{"compound": "orthorhombic Cu2HgGeS2Te2", "space_group": "Fmm2", "method": "HSE", "remark": "doubtful", "calculated Eg (direct) [eV]": 0.639}